Calculated properties

Formula; Space group; Case; Functional; D(E) averaged from about 0.4 eV below to about 0.4 eV above EF [states/eV per atom]
Zn7Cu2La3; No. 12; substitutional nickel impurity at the copper site, 1/6 substitution; HSE06; 0.522